Q: What does DFT-PBEsol give for AuRh3La2 (R-3m, no. 166) (keeping the La2Rh3Ni lattice)?
A: The phonon-limited basal-plane resistivity at 300 K is 34.63 μΩ cm, the ρ_c (phonon-limited, 300 K) is 32.95 μΩ cm, the electron-phonon coupling parameter is 0.451 and the electron mean free path (EMFP) at 300 K is 4.056 nm.

Task: estimate the DFT-PBEsol result for ScTe (P-6m2).
Answer: phonon-limited basal-plane resistivity at 300 K 37.19 μΩ cm, ρ_c (phonon-limited, 300 K) 46.36 μΩ cm, electron-phonon coupling parameter 0.399 and electron mean free path (EMFP) at 300 K 3.286 nm

Q: What does DFT (r2SCAN) give for Pd6TaMg (P4/mmm, no. 123)?
A: The phonon-limited basal-plane resistivity at 300 K is 11.06 μΩ cm, the ρ_c (phonon-limited, 300 K) is 28.09 μΩ cm, the electron-phonon coupling parameter is 0.183 and the electron mean free path (EMFP) at 300 K is 22.10 nm.

Q: What does DFT (r2SCAN) give for Hf2CS (R-3m, no. 166) (keeping the Hf2CSe lattice)?
A: The phonon-limited basal-plane resistivity at 300 K is 39.19 μΩ cm, the ρ_c (phonon-limited, 300 K) is 409.8 μΩ cm, the electron-phonon coupling parameter is 0.551 and the electron mean free path (EMFP) at 300 K is 6.611 nm.